gaseous GeBr2⁻, doublet, anion of: dibromogermylene by ωB97X-D3(BJ) → harmonic frequency 1 of 3 (lowest to highest) 82 cm^-1, harmonic frequency 2 of 3 (lowest to highest) 219 cm^-1, harmonic frequency 3 of 3 (lowest to highest) 241 cm^-1
diamond cubic Si in Fd-3m, interstitial Ru, charge 0, spin 1, about Td symmetry, nucleus: Si with 4 Si at 2.35 to 2.36 Å, 4.73 Å from the atom with the most spin, mean of 4 alike by HSE06 → site spin magnetisation (Voronoi-cell integration) -0.002 electrons, atomic p spin population ρp (PAW sphere) -0.001 electrons
H₂SO₄-promoted Si–O hydrolysis in water of Si(CH₃)(OH)₂-OSiH₃ (a cluster model of low-k organosilicate glass), 1 M pre-complexed etchant, +3 explicit H2O, associative route by ωB97M-V/C-PCM//B3LYP-D4 (remark: this method missed its lab check) → activation free energy at 25 °C (largest rise from the reactants or any earlier minimum) 73.2 kJ/mol, log10 of the reaction rate per bond in 1/s from the Eyring equation at 25 °C with the preassociated etchant complex at 1 M 0.0
an adlayer of CH3C on Rh(111), 1.01 nm² cell by RPBE//rev-vdW-DF2 → average formation energy per adsorbed species at 1.0 per square nanometre, relative to CH₄ and H₂ in the gas phase 1.55 eV, average formation energy per adsorbed species at 4.0 per square nanometre, relative to CH₄ and H₂ in the gas phase 1.61 eV, average formation energy per adsorbed species at 5.0 per square nanometre, relative to CH₄ and H₂ in the gas phase 1.65 eV, average formation energy per adsorbed species at 6.0 per square nanometre, relative to CH₄ and H₂ in the gas phase 1.69 eV, average formation energy per adsorbed species at 7.0 per square nanometre, relative to CH₄ and H₂ in the gas phase 1.76 eV, average formation energy per adsorbed species at 7.9 per square nanometre, relative to CH₄ and H₂ in the gas phase 1.84 eV
quartz-type germanium dioxide, Si interstitial defect by r2SCAN (remark: the guest may have taken a host atom's site; this charge state isn't settled) → r_min(Si–O), charge state q = +4 1.58 Å, r_min(Si–O), charge state q = +3 1.61 Å, r_min(Si–O), charge state q = +2 1.59 Å
freestanding ZrO₂ membrane with (001) faces and 3 cation layers, derived from the polar oIII polymorph (Pca2_1), polar along c, each face carrying 2 H₂O per 27 Å² cell, with 1 H⁺ fewer on the positive face and 1 more on the negative face by r2SCAN+rVV10 (remark: not checked against measurements) → ⟨d_bond⟩ in cation layer 1 from the P+ face 2.147 Å, ⟨d_bond⟩ in cation layer 2 from the P+ face 2.150 Å, ⟨d_bond⟩ in cation layer 3 from the P+ face 2.147 Å
CsCl-type RhMg by r2SCAN with spin–orbit coupling (remark: not checked against measurements) → square of the Drude plasma energy, (ħω_p)² 50.8 eV²
amorphous InGaZnO_x (In/Ga/Zn molar ratio 1/2/1), Ga atom (bonded to 5 O at 1.84 to 2.09 Å), defect-free, melt-quenched sample 1 by r2SCAN with semicore states (remark: such values missed their lab check; a learned potential made the glass) → ⁷¹Ga quadrupole coupling C_Q (eQV_zz/h) -12.1 MHz
freestanding Hf₀.₅Zr₀.₅O₂ membrane with (011) faces and 8 cation layers, derived from the polar oIII polymorph (Pca2_1), P along c, Hf and Zr ordered on alternate planes, F substituted for 2 O per 37 Å² on each face, 2 F per O removed by r2SCAN+rVV10 (remark: not checked against measurements) → cation layer 7–8 spacing change vs. bulk (layer 1 at the positive polar face) -0.7 %
dissociative ionization of gas-phase AsO₂F by electron impact to give AsOF⁺ + O + 2e⁻ by CCSD(T)//ωB97X-D3(BJ) (remark: not checked against measurements) → thermochemical threshold at 0 K 14.19 eV
the aqueous cleavage of the Ga-O bond of Ga(OH)2(H2O)-OGa(OH)2(H2O) (a cluster model of Ga2O3) by NH3, 3 further explicit waters, etchant at 1 mol/L, a path on which the metal first binds the new group by PBE0-D3(BJ)/SMD//B3LYP-D4 (remark: this method missed its lab check; includes the metal's uptake of water; the metal may hold too few waters; forms with a further bridge, which can be much lower, were left out) → Gibbs energy change ΔG for forming the prereaction complex from the separated reactants at 25 °C -27.6 kJ/mol, free energy of the Ga–N bond-forming transition state TS1 relative to the isolated reactants at 25 °C 14.8 kJ/mol, ΔG of the intermediate vs. separated reactants (bond intact, new ligand other than H2O on the metal, 25 °C) -19.3 kJ/mol, relative free energy of TS2 at 25 °C (Ga-O cleavage, separated reactants taken as zero) 8.8 kJ/mol, ΔG of the product complex vs. separated reactants (25 °C) -11.9 kJ/mol
reaction Cu(iPr-amd)* → Cu* + iPr-amd* on Cu(111), iPr-amd: N,N'-diisopropylacetamidinate by harmonic transition-state theory on r2SCAN+rVV10//rev-vdW-DF2 (remark: the same calculation in rev-vdW-DF2 missed its lab check on barriers) → log10 k_fwd (s⁻¹) at 200 °C 8.4, log10 k_fwd (s⁻¹) at 300 °C 9.0, log10 k_fwd (s⁻¹) at 400 °C 9.5, common logarithm of the rate constant of the back reaction in s⁻¹ per site, at 300 °C and unit coverages 10.7, log10 of the reactive sticking probability at 300 °C 0.0
As dangling bond (backed by one Al, one Ga and one In) with added OH near the interface of Al2O3 on As-terminated In0.5Ga0.5As(001), 0.8 Å from interface 2 on the In₀.₅Ga₀.₅As side, bottom As-terminated In₀.₅Ga₀.₅As(001) surface in contact with Al₂O₃ by HSE06 (remark: one site in one model; the defect moves or rebonds away from this site; the site was built around H, so may be tight; a lower structure may be missing; the passivant doesn't stay bonded at the defect; not checked against measurements) → passivation reaction energy (negative if exothermic) exchanging atoms with O2 molecules and H2 molecules (Fermi level at mid-gap of In0.5Ga0.5As) -2.68 eV, passivation reaction energy (negative if exothermic) from H2O, releasing 1/2 H2 (Fermi level at mid-gap of In0.5Ga0.5As) -0.06 eV
amorphous InGaZnO_x (In/Ga/Zn molar ratio 1/1/2), O atom (bonded to 1 In, 1 Ga and 1 Zn at 1.83 to 2.11 Å), defect-free, melt-quenched sample 3 by r2SCAN (remark: such values missed their lab check; a learned potential made the glass) → ¹⁷O quadrupole coupling C_Q (eQV_zz/h) -2.36 MHz, EFG tensor asymmetry 0.77
borophosphosilicate glass (Si₂₈B₆P₄O₇₅, B:P:Si = 3:2:14), reaction B-O + HCl → B-Cl + H-O of one molecule with one B-O bond, one representative 1.36 Å B–O bond in a 137° B–O–Si linkage, with 3 O ligands on the attacked B and 1 B and 1 Si on the leaving O by PBE0-D3(BJ) on r2SCAN+rVV10 geometries (remark: the glass is a bond-switching model) → calculated zone-centre energy gap of the cell prior to the molecule's arrival 7.73 eV, calculated Γ-point electronic gap of the cell in the initial state (molecule in place, not yet reacted) 7.81 eV
gaseous SiMe2(acac), name: (acetylacetonato)dimethylsilicon by ωB97M-V//ωB97X-D3(BJ) (remark: not checked against measurements) → adiabatic IP 5.40 eV
a Si dangling bond (backed by two O and one Si) near the interface of SiO2 on Si0.75Ge0.25(110) strained to Si, 1.4 Å into the amorphous SiO2 from interface 1, total charge 0, reaction: Si-H + HF → Si-F + H2 by RPBE (remark: one path at one site in one model; the products have a lower arrangement; not checked against measurements) → FS energy vs. lone neutral passivated center and HF(g) -0.25 eV
Al-doped rutile TiO₂ with 2 Al replacing Ti and 1 O vacancy per 8 formula units, lowest-energy configuration found, (101) film coherently strained to IrO₂, space group P1 by LDA (remark: not checked against measurements) → ΔE_strain relative to the unstrained structure 3.4 meV per formula unit, average in-plane normal stress (positive in tension) 0.2 GPa, in-plane strain imposed via the basal lattice parameter (positive = tensile) -1.42 %, strain applied to the film plane via the c lattice parameter (tension positive) 7.26 %
amorphous In-Ga oxide (In:Ga = 3:1), O atom (bonded to 2 In and 1 Ga; 2.73 Å from the defect) at an O vacancy holding one H (charge -1; as H on metal; the missing O was bonded to 2 In and 2 Ga; nearest metals Ga at 2.0 Å, In at 2.2 Å, In at 2.4 Å, Ga at 2.5 Å and Ga at 3.3 Å) by LAK on r2SCAN geometries (remark: such values missed their lab check; a learned potential made the glass; it may ionize in a larger cell; metals trap two of the electrons, and in HSE06 such forms are almost never as stable as charge +1; includes a lasting rearrangement of the glass) → ¹⁷O quadrupole coupling C_Q (eQV_zz/h) 4.43 MHz
hydroxylated (101) face of α-cristobalite SiO₂ with 4.9 OH nm⁻² present as single silanols, band of the O-H stretch of hydrogen-bonded OH bonded to Hf and Si (one mode per cell) at the reacting site after the step O-H* + HfBr4 → O-HfBr3* + HBr, supercell cross-section 1.6 nm² by r2SCAN+rVV10 (remark: not checked against measurements; the product may have lower forms) → infrared band strength per cell for out-of-plane polarisation 0.5 km/mol
surface step Mo(OH)* + H* → Mo* + H₂O* on a Mo(111) surface by rev-vdW-DF2 (remark: this method missed its lab check; the saddle is only one stage's, and another may be higher; DFT didn't follow the whole path) → activation energy relative to the separately adsorbed reactants 1.84 eV
gas-phase dissociative electron attachment e⁻ + BH2Et → BH2 + C2H5⁻ by r2SCAN-D4//ωB97X-D3(BJ) (remark: not checked against measurements) → thermochemical threshold at 0 K 4.46 eV
amorphous InGaZnO₄ surface with OH at an areal density of 6.9 nm⁻², surface Zn atom (bonded to 4 O, and to O of the adsorbate; 2.4 Å below the adsorbate-free surface's top heavy atom) beside the adsorbed product of the step O-AlCl2* + H2O → O-AlCl(OH)* + HCl (earlier: AlCl3 monomer binds at O-H and loses Cl as HCl), surface concentration Γ = 0.86 nm⁻² by r2SCAN+rVV10 (remark: one small patch, and a learned potential made the glass; the surface is metastable, as it has a lower form; the product may have lower forms) → shortest Zn-O bond distance 1.95 Å, longest Zn-O bond distance 2.11 Å, surface–adsorbate Zn–O bond length 2.16 Å
single Ir adatom on Ir(111) with O preadsorbed at 7.8 × 10¹⁴ atoms/cm², cell cross-section 1.03 nm^2 by rev-vdW-DF2 → Bader net charge Q_ads 0.84 e, change in work function due to adsorption -0.23 eV, largest harmonic frequency of the adsorbed species 251 cm^-1